First-principles data

6H-SiC(0001)–Ti2Ga interface; DFT (r2SCAN); interface energy 1.00 J/m²
InGaP2(110)–Pb interface; r²SCAN with HSE06 band edges (remark: this method failed a lab check: a barrier's change between two contacts on one III–V crystal; this method failed a lab check: a barrier's change between two nitrides or other such compounds on Si or Ge); electron barrier 1.05 eV; hole barrier 0.68 eV
Fm-3m GeTe(100) on F-43m LiZnP(110); r²SCAN+rVV10 with HSE06 band edges; valence offset (film less substrate) 0.52 eV; conduction offset (film less substrate) -1.05 eV
3C-SiC(110)–NiAl interface; r²SCAN with HSE06 band edges (remark: this method failed its lab check); electron barrier 0.71 eV; hole barrier 1.51 eV [lab value: NiAl on SiC (6H): Schottky barrier for holes 1.37 eV (p-type, I-V)]
CdSnAs2(110) on an AgAlTe2(110) substrate; hybrid DFT (HSE06) (remark: not checked against measurements); valence offset (film less substrate) 0.25 eV; conduction offset (film less substrate) -1.53 eV
CdTe(001)–Zr2Ni interface; r²SCAN with HSE06 band edges (remark: this method failed its lab check); electron barrier 0.26 eV; hole barrier 0.98 eV
ZrNi3(0001)/LuMg(111); r²SCAN+rVV10; work of separation 3.68 J/m²; shortest distance across 2.58 Å; contact potential 1.76 eV
P63/mmc NiSb(10-11) on P63/mmc WS2(0001); r²SCAN+rVV10 (remark: this method failed a lab check: work of separation); work of separation 0.94 J/m²
HfTe3(001) on a LaOF(100) substrate; r²SCAN+rVV10 with HSE06 band edges (remark: this method failed a lab check: a barrier's change between two metals on one substrate); electron barrier 5.35 eV; hole barrier 1.04 eV
ZnTe(110)–PtGe interface; r²SCAN with HSE06 band edges (remark: this method failed a lab check: a barrier's change between two contacts on one III–V crystal; this method failed a lab check: a barrier's change between two nitrides or other such compounds on Si or Ge); electron barrier 1.11 eV; hole barrier 0.85 eV
MgAg(110)/Cu3NbSe4(110); r²SCAN+rVV10; shortest distance across 2.54 Å; interface dipole 0.35 eV
Ta2Ni(211) on a Ba2PbO4(001) substrate; r²SCAN+rVV10 with HSE06 band edges (remark: this method failed a lab check: a barrier's change between two metals on one substrate); electron barrier -0.38 eV; hole barrier 2.79 eV
AlAs(001)–Mo interface; DFT (r2SCAN); interface energy 1.65 J/m²
1L-W0.25Mo0.75Te2/1L-PtSe2; r²SCAN+rVV10 with HSE06 band edges (remark: this method failed a lab check: barrier for holes); hole barrier from the lower sheet into the upper -0.703 eV
YPt3(111)/Ta2O5(100); r²SCAN+rVV10; shortest distance across 2.18 Å; interface dipole -1.01 eV
Si2CN4(100)/Pt(111); r²SCAN+rVV10 (remark: this method missed its lab check); static permittivity of the film's bulk crystal along the normal 5.17; electronic permittivity of the film's bulk crystal along the normal 2.85
a-Al2O3/largely disordered BaTa interface, with 2 O/nm² at the interface; DFT (r2SCAN) (remark: a learned potential made the glass; this method failed its lab check); effective work function 3.165 eV
1L-WSTe/1L-MoSe2; r²SCAN+rVV10 with HSE06 band edges; electron barrier from the lower sheet into the upper 0.776 eV
CdSe(000-1)–ZrZn interface; r²SCAN with HSE06 band edges (remark: this method failed its lab check); electron barrier 0.28 eV; hole barrier 1.14 eV
CdSnAs2(100) on an AlInAs2(001) [zincblende (100)] substrate, coincidence cell 4; r²SCAN+rVV10 with HSE06 band edges (remark: not checked against measurements); valence offset (film less substrate) 0.26 eV; conduction offset (film less substrate) -0.94 eV
B_Ge substitutional impurity at the NiGe(010)∥Ge(001) interface, 1.55×10¹⁴ cm⁻²; hybrid DFT (HSE06) (remark: an idealized interface; the same calculation in r2SCAN failed its lab check); segregation energy (from the interior of Ge) -0.84 eV; segregation energy (from the interior of NiGe) -0.95 eV; partition energy (inside NiGe less inside Ge) 0.11 eV
1L-WSSe/1L-ZrS2; r²SCAN+rVV10; binding energy 15.85 meV/Å²; spacing 3.423 Å; interface dipole -0.122 eV
ScAlO3(100)/RuSi(100); r²SCAN+rVV10; work of separation 1.27 J/m²; shortest distance across 1.75 Å; interface dipole -0.70 eV
ZrN(100)/NaI(100); r²SCAN+rVV10; shortest distance across 3.31 Å; interface dipole 0.29 eV